Computed values

Crystal; Case; Functional; Remark; Energy relative to the preferred form with site symmetry m [eV]; avg. NN bond length at the Sb atom [angstrom]; Smallest first-neighbour distance around antimony [angstrom]; Maximum nearest-neighbour distance of Sb [angstrom]; Shift of Sb away from its nominal lattice site [angstrom]
MgZnO2 (Pmc21) with Sb on 12.5% of the Mg sites (2.6×10²¹ cm⁻³); ordered alloy, periodic array of neutral dopants, at the undoped r2SCAN lattice, a competing form, site symmetry m; r²SCAN; not checked against measurements; 0.09; 2.226; 2.048; 2.702; 0.23